r2SCAN+rVV10 predicts that a polar o-phase (Pca21) Hf0.5Zr0.5O2 (111) film with 5 layers of metal ions and vacuum on both sides (polar axis c, Hf and Zr in alternate planes, with 1 × (O²⁻ added on the positive face and O²⁻ taken off on the negative face) per 45 Å² cell) (remark: not checked against measurements; it may have no barrier to the lower form; only metastable) has a layer-resolved ECoN, cation layer 1 from the positive (P+) polar surface of 5.4, a layer-resolved ECoN, cation layer 2 from the positive (P+) polar surface of 6.5, a layer-resolved ECoN, cation layer 3 from the positive (P+) polar surface of 6.6, a layer-resolved ECoN, cation layer 4 from the positive (P+) polar surface of 6.5 and a layer-resolved ECoN, cation layer 5 from the positive (P+) polar surface of 5.4.
r2SCAN+rVV10 gives a free-standing (111) film of 3 cation layers cut from polar orthorhombic (Pca21) ZrO2 (polar axis c, with 1 × (OH⁻ added on the positive face and H⁺ added on the negative face) per 46 Å² cell) (remark: not checked against measurements) a layer-resolved ECoN, cation layer 1 from the positive (P+) polar surface of 6.0, a layer-resolved ECoN, cation layer 2 from the positive (P+) polar surface of 6.7 and a layer-resolved ECoN, cation layer 3 from the positive (P+) polar surface of 5.9.
r2SCAN+rVV10 predicts that a freestanding HfO2 membrane with (101) faces and 5 cation layers, derived from the tetragonal P42/nmc polymorph ((a, b, c) = (3.6, 3.6, 5.2) Å for indexing, bare slab in a (1 × 2) simulation cell) (remark: not checked against measurements; it may have no barrier to the lower form; only metastable) has an effective coordination number (ECoN) of cation layer 1, counted from the surface (average of the two surfaces) of 5.8, an effective coordination number (ECoN) of cation layer 2, counted from the surface (average of the two surfaces) of 6.9 and an effective coordination number (ECoN) of cation layer 3, counted from the surface (average of the two surfaces) of 6.8.